Calculated properties

At the HSE06 level, diindium trioxide in P6₃/mmc, #194 (at 6 GPa) shows a theoretical minimum direct band gap of 2.920 eV. Experimentally, In2O3 (cubic, Ia-3) at ambient pressure has a band gap of 2.8 eV (direct).